Simulation summary

Compound; Space group; Case; Method; Remark; Result
CuPdIrTi; F-43m; -; HSE12s; -; computed band gap Eg 0.00 eV
HfAuCu; P4/nmm; on the lattice of HfPdCu; GGA-PBEsol; -; c-axis resistivity scaling figure of merit (ρ0λ) 50.29 10⁻¹⁶ Ω m²
PbMgSe₂; P-3m1; -; r²SCAN; -; "mass per unit volume 6.447 g/cc; average nearest-neighbor distance ⟨dNN⟩ 2.860 Å; lattice parameter along the a axis 4.058 Å; cell length c 7.035 Å; mean distance d_avg of the 6 nearest atoms from the Pb site 3.091 Å"
Sn2GeSe3; P3m1; +0.8% biaxial strain in the (11-20) plane; SOGGA11; doubtful; "strain energy per atom 0.870 meV/atom; average in-plane normal stress (+ tensile, − compressive) 0.801 GPa"
CdAu₂GeS₃Se; Cm; -; GGA-PBEsol; without LO-TO splitting; highest phonon wavenumber at q = 0 (without LO–TO splitting) 361 cm^-1
YCd₂PO₆; R-3; -; vdW-DF3-opt2; -; directionally averaged hole effective mass (harmonic mean) 3.285 m0
OsTaLiSi; F-43m; -; GGA-PBEsol; -; B0 218 GPa
CoPd3Si8; Cmmm; -; r²SCAN; -; "electron-phonon interaction constant lambda 0.381; electronic mean free path at T = 300 K 10.43 nm"